{"formula": "Fe3 O6 S1", "sg": "R3", "xc": "DFT-PBEsol", "total magnetic moment per atom [μ_B/atom]": 0.4}
{"formula": "Re1 Te4 W1", "sg": "P-6m2", "case": "at 0.5 GPa", "xc": "hybrid DFT (HSE06)", "total magnetic moment per atom [μ_B/atom]": 0.2}
{"formula": "B27 FeB", "xc": "WC", "total magnetic moment per atom [μ_B/atom]": 0.6, "experiment": "saturation moment per atom 0.56 μB (FeB type, bulk magnetic measurements)"}
{"formula": "Cd1 Ni4 O8 Zn1", "sg": "F-43m", "case": "spins ferromagnetic", "xc": "DFT-PBEsol", "total magnetic moment per atom [μ_B/atom]": 0.3}
{"formula": "Co4 Cr5 V1", "sg": "P4/mmm", "xc": "DFT-PBEsol", "total magnetic moment per atom [μ_B/atom]": 1.1}
{"formula": "Al1 Co1 Cs1 F6", "sg": "Imma", "xc": "PBE+U", "total magnetic moment per atom [μ_B/atom]": 0.3}
{"formula": "I2 Mn1", "sg": "C2/m", "case": "-1.6% uniaxial strain along [010]", "xc": "rev-vdW-DF2", "total magnetic moment per atom [μ_B/atom]": 0.0}
{"formula": "B1 Co1 Ni1", "sg": "Fmmm", "case": "at 4 GPa", "xc": "DFT-PBEsol", "total magnetic moment per atom [μ_B/atom]": 0.2}
{"formula": "Fe1 Ge1 Ti1", "sg": "Ima2", "xc": "DFT-PBE", "total magnetic moment per atom [μ_B/atom]": 0.0}
{"formula": "Ni2GeO4", "sg": "Fd-3m", "case": "+1.5% biaxial strain in the (001) plane", "xc": "DFT (r2SCAN)", "total magnetic moment per atom [μ_B/atom]": 0.6}
{"formula": "L12 Fe3Ni", "sg": "Pm-3m", "case": "at 3 GPa", "xc": "AM05", "total magnetic moment per atom [μ_B/atom]": 1.4}
{"formula": "Nb1 O6 Ru1 Sr2", "sg": "P4/mmm", "case": "+2% uniaxial strain along [001], other dimensions held", "xc": "DFT-PBE", "total magnetic moment per atom [μ_B/atom]": 0.1}
{"formula": "Co1 Ti1", "sg": "Pm-3m", "xc": "LAK", "remark": "doubtful", "total magnetic moment per atom [μ_B/atom]": 0.4}
{"formula": "Ba2 La1 O6 Ru1", "sg": "P-1", "xc": "mBJ", "total magnetic moment per atom [μ_B/atom]": 0.3}
{"formula": "Mn1 Te1", "sg": "P6_3/mmc", "case": "+2.25% shear strain between [0001] and [1-100]", "xc": "rSCAN", "total magnetic moment per atom [μ_B/atom]": 0.0}
{"formula": "Ba2 S6 V1 Zr1", "sg": "P-3m1", "xc": "DFT-PBE", "total magnetic moment per atom [μ_B/atom]": 0.1}